Computed values

- SrIrGe3 (I4mm): DFT-r2SCAN DOS at the Fermi level 0.32 per eV per atom
- Hf3Ni2PdAl3 (P-62m): DFT-r2SCAN DOS at the Fermi level 0.36 per eV per atom
- BiNiO3 (R3): r²SCAN+U DOS at the Fermi level 0.15 per eV per atom
- Ag4AuGa (Amm2): DFT-r2SCAN DOS at the Fermi level 0.24 per eV per atom
- Pd4CuAu3 (I4/mmm): DFT-r2SCAN DOS at the Fermi level 0.49 per eV per atom
- MnRhGe (P63/mmc): DFT-r2SCAN DOS at the Fermi level 0.42 per eV per atom
- Sr3CaMn2FeO10 (I4mm): r²SCAN+U DOS at the Fermi level 0.093 per eV per atom
- CaRhPdAs2 (I-4m2): DFT-r2SCAN DOS at the Fermi level 0.75 per eV per atom
- LaMgZnGa2 (I-4m2): DFT-r2SCAN DOS at the Fermi level 0.28 per eV per atom
- NbBeSi (Pnma): DFT-r2SCAN DOS at the Fermi level 0.35 per eV per atom
- Mn2Pd8Ga (Immm): DFT-r2SCAN DOS at the Fermi level 0.46 per eV per atom
- KPtSn3 (I4mm): DFT-r2SCAN DOS at the Fermi level 0.42 per eV per atom
- Zr4RhZn (P4/mmm): DFT-r2SCAN DOS at the Fermi level 0.67 per eV per atom
- PaHSeBr (R3m): r²SCAN+rVV10 DOS at the Fermi level 0.44 per eV per atom
- ZrIrPdZn (I-4m2): DFT-r2SCAN DOS at the Fermi level 0.29 per eV per atom
- ScNiSi2 (Cmcm): DFT-r2SCAN DOS at the Fermi level 0.36 per eV per atom
- Sc4Pd2ZnAl (R-3m): DFT-r2SCAN DOS at the Fermi level 0.61 per eV per atom
- ordered ZrSb0.5As0.5 (P63/mmc): DFT-r2SCAN DOS at the Fermi level 0.28 per eV per atom
- CoSbTe3 (Pnma): r²SCAN+rVV10 DOS at the Fermi level 0.033 per eV per atom
- alpha-DyAl3: DFT-r2SCAN DOS at the Fermi level 0.23 per eV per atom
- Rh2WGa (P4/mmm): DFT-r2SCAN DOS at the Fermi level 0.34 per eV per atom
- SrPdCu (Imma): DFT-r2SCAN DOS at the Fermi level 0.25 per eV per atom
- Mg2Pt2Al (C2/c): DFT-r2SCAN DOS at the Fermi level 0.23 per eV per atom
- Hf3Zr4Co2 (C2/m): DFT-r2SCAN DOS at the Fermi level 0.94 per eV per atom
- Ba2PdGa10 (I4/mmm): DFT-r2SCAN DOS at the Fermi level 0.30 per eV per atom
- filled skutterudite CeFe4As12: DFT-r2SCAN DOS at the Fermi level 0.071 per eV per atom
- Sr2Bi3 (Immm): r²SCAN+rVV10 DOS at the Fermi level 0.47 per eV per atom
- ScRuGa2 (Fm-3m): DFT-r2SCAN DOS at the Fermi level 0.41 per eV per atom
- ordered Hf0.5Zr0.5Al3 (I4mm): DFT-r2SCAN DOS at the Fermi level 0.26 per eV per atom
- C15 ZrZn2: DFT-r2SCAN DOS at the Fermi level 0.44 per eV per atom
- Ba2PdPt2 (Immm): DFT-r2SCAN DOS at the Fermi level 0.28 per eV per atom
- SrInSn4 (F-43m): DFT-r2SCAN DOS at the Fermi level 0.50 per eV per atom